Calculated properties

HSE06@PBE gives a 2D slab of InGaSeTe in Cm (1 layer thick) (remark: doubtful) an electron affinity of 3.8 eV.

GGA-PBE gives a film with its surfaces parallel to the (001) planes of MgTe (about 12 Å thick, with selenium in place of the outermost tellurium) a VBM depth below vacuum of 4.9 eV.

GGA-PBE gives tellurium at the chlorine position in zinc blende CuCl in F-43m (1-in-16 replacement) a substitution energy of 1.1 eV.

LDA gives the (11-20) Li₂BiNbO₆ surface in R-3 (7.7 Å slab) a calculated E_g^dir of 1.081 eV.